DFT results

r2SCAN run on tetragonal CaNiPtGe2 (#119) finished: 3d-projected local density of states at the Fermi level per eV per calcium atom = 0.35, 3d-projected local density of states at the Fermi level per eV per nickel atom = 0.90, 5d-projected local density of states at the Fermi level per eV per platinum atom = 0.47, 4s-projected local density of states at the Fermi level per eV per germanium atom = 0.046, 4p-projected local density of states at the Fermi level per eV per germanium atom = 0.42